{"compound": "GaAs", "space_group": "F-43m, #216", "system": "in compression along [100], other stresses relaxed", "method": "DFT-r2SCAN", "length of the most stretched Ga–As bond at 22% compressive strain [angstrom]": 2.450, "length of the most stretched Ga–As bond at 24% compressive strain [angstrom]": 2.455, "length of the most stretched Ga–As bond at 26% compressive strain [angstrom]": 2.460, "length of the most stretched Ga–As bond at 28% compressive strain [angstrom]": 2.467}